Simulation summary

| compound | system | theory | remark | energetically favored charge state across the whole bandgap of monolayer (ML) WSe₂ [e] |
|---|---|---|---|---|
| dangling bond on twofold Hf-coordinated O with H added near the interface between amorphous HfO₂ and a WSe₂ monolayer | 1.0 Å into the a-HfO₂ from interface 2 | HISS | one site in one model; shallow levels aren't counted; a lower structure may be missing | 0.00 |
| O dangling bond (backed by two Al) near the interface of amorphous Al₂O₃ on monolayer WSe₂ | 1.3 Å into the a-Al₂O₃ from interface 1 | TASK | one site in one model; shallow levels aren't counted; a metastable neutral radical may be missing | -1 |